DFT results

Crystal & Symmetry & System & Functional & Remark & Result \\
\hline
addition channel of the gas-phase VOCl$_{3}$ + N$_{2}$H$_{4}$ reaction leading to V(NH$_{2}$NH)(OH)Cl$_{3}$ & - & - & ωB97M-V//ωB97X-D3(BJ) & - & κ$_{Eckart}$ (highest TS, 100 °C) 8.8; κ$_{Eckart}$ (highest TS, 200 °C) 3.4; κ$_{Eckart}$ (highest TS, 300 °C) 2.2; κ$_{Eckart}$ (highest TS, 400 °C) 1.8 \\
amorphous GaZnO_x (Ga/Zn = 1/2) & - & Zn atom (neighbours O at 1.92, 1.95, 2.04 and 2.10 Å; nearest metal Zn at 2.86 Å; 4.84 Å from the defect) at an O vacancy (charge +1; the missing O was bonded to 1 Ga and 2 Zn; nearest metals Zn at 1.6 Å, Ga at 1.8 Å, Zn at 2.4 Å, Ga at 3.2 Å and Zn at 3.4 Å) & LAK on r²SCAN geometries & a learned potential made the glass; this form is never the stable one in HSE06 & s-orbital spin population in the atom's PAW sphere 0.001 electrons; atomic p spin population (PAW sphere) 0.003 electrons; n$_{d}$↑ − n$_{d}$↓ in the atom's PAW sphere 0.003 electrons \\
InGaZnO$_{4}$ & P2/m & F interstitial neighboring F substituting for O, Ga and Zn ordered in rows, charge +2, spin 1, on the O site with 2 Ga and 2 Zn at a mean 1.99 Å, about C1 symmetry & r²SCAN on HSE06 geometries & the defect's images may have set the spin's place & net spin magnetization summed over all F sites 0.02 electrons; net spin magnetization summed over all Ga sites -0.03 electrons; net spin magnetization summed over all In sites -0.01 electrons; net spin magnetization summed over all O sites 1.94 electrons; net spin magnetization summed over all Zn sites 0.07 electrons \\
reaction Sc(CH3C(O)CHC(CH2)O)(acac)2* → Sc(acac)2* + CH3C(O)CHC(CH2)O* on Al/Sc-terminated Al3Sc(111) & - & acac: acetylacetonate & optB88-vdW//rev-vdW-DF2 & this method puts whole depositions too far uphill & ΔE$_{rxn}$ (species adsorbed separately) 0.13 eV \\
wurtzite-type GaN with zinc substituted on 25% and titanium on 25% of the cation sites & - & fully relaxed, single Ga$_{24}$Zn$_{12}$Ti$_{12}$N$_{48}$ SQS, single domain & HSE06 & the same calculation in r2SCAN+rVV10 missed its lab check & piezo coefficient d33 5.0 pm/V; piezo coefficient d31 -2.1 pm/V; piezo coefficient d15 -2.1 pm/V; d33,f (clamped film, along c) 3.29 pm/V \\
S in place of one Pd atom 3.9 Å below the Pd(100) surface & - & - & rev-vdW-DF2 & this method missed its lab check on pure metals & incorporation energy of S in place of Pd (vs. gaseous H$_{2}$S less H$_{2}$ for S, crystalline Pd for the removed atom) -0.10 eV \\
H⁻ production by DEA to gas-phase SnH$_{2}$(AsH$_{3}$) with SnH(AsH$_{3}$) as the neutral fragment & - & - & B2GP-PLYP-D3(BJ)//ωB97X-D3(BJ) & not checked against measurements & reaction threshold energy from thermochemistry at 0 K 2.08 eV \\
an isolated pair of neutral B and La atoms & - & lowest electronic state found, relative to the separate atoms & scalar-relativistic ωB97M-V & not checked against measurements & V(r = 1.6 Å) 0.968 eV; V(r = 1.8 Å) -1.478 eV; V(r = 2 Å) -2.286 eV \\
the reaction CoH(PF3)3* → Co(PF3)3* + H* on Si-terminated CoSi2(111) & - & - & r²SCAN+rVV10//rev-vdW-DF2 & the same calculation in rev-vdW-DF2 missed its lab check & barrier height from the adsorbed reactant to the transition state 0.28 eV \\
reaction N2H4* → NH2NH* + H* on Ru(0001) precovered with 0.6 cymene per nm² & - & 1.59 nm² cell, cymene: p-cymene & r²SCAN+rVV10//rev-vdW-DF2 & the same calculation in rev-vdW-DF2 missed its lab check on clean surfaces' barriers & barrier height from the adsorbed reactant to the transition state 0.92 eV; reverse barrier height, E$_{b}$,rev, from products at infinite separation on the surface 1.78 eV \\
SiH(GeH$_{3}$)(SiH$_{3}$)–SiH$_{3}$ in an aqueous environment & - & starting structure, before any attack on the bond at the dash & B3LYP-D4/C-PCM & - & Si–Si distance to the leaving group 2.345 angstrom \\
diamond cubic Si & Fd$\bar{3}$m & Si interstitial neighboring Sn on a lattice site, total magnetic moment 1 μB for q = +1 and 0 μB for q = 0, metastable configuration at q = +1 & HSE06 & one charge is never the lowest (negative U); it has rearranged away from the named sites; the pair isn't bound at some charges & (+/0) donor level above the valence band 0.69 eV; (+/0) donor level below the conduction band 0.45 eV \\
the reaction W(CH3)* + O* → W(CH2)* + OH* on W(110) & - & - & r²SCAN+rVV10//rev-vdW-DF2 & this method puts whole depositions too far uphill & ΔE$_{rxn}$ (species adsorbed separately) 0.88 eV \\
one Mn atom on free-standing monolayer 1H-WS2 with O in place of one S of the upper face & - & - & rev-vdW-DF2 on r²SCAN+rVV10 geometries & not checked against measurements; assumes that the spin changes freely & E$_{a}$ for penetration of the sheet from above, from the landing site 3.02 eV; permeation barrier through the sheet from the lower side, relative to the adsorption site where the atom lands 2.56 eV \\
formation of SiH$_{3}$SiH$_{2}$SiH$_{2}$* and HF* from Si$_{3}$H$_{8}$* and F* on the Si-terminated (011) facet of MnP-type RhSi (b < a < c setting) & - & - & harmonic transition-state theory on optB88-vdW//rev-vdW-DF2 & the same calculation in rev-vdW-DF2 missed its lab check on barriers; only an estimate, as no saddle converged & log₁₀(k$_{1}$/s⁻¹), forward step, per site with θ = 1 for each adsorbed reactant, T = 200 °C -2.3; log₁₀(k$_{1}$/s⁻¹), forward step, per site with θ = 1 for each adsorbed reactant, T = 300 °C 0.6; log₁₀(k$_{1}$/s⁻¹), forward step, per site with θ = 1 for each adsorbed reactant, T = 400 °C 2.5; log₁₀(k_−1/s⁻¹), reverse step, per site with θ = 1 for each reacting adsorbate, T = 300 °C 4.3 \\
gas-phase dissociative electron attachment e⁻ + Hf(OMe)4(AsH3) → Hf(OMe)3(AsH3) + OCH3⁻ & - & - & ωB97M-V//ωB97X-D3(BJ) & not checked against measurements & reaction threshold energy from thermochemistry at 0 K 3.62 eV \\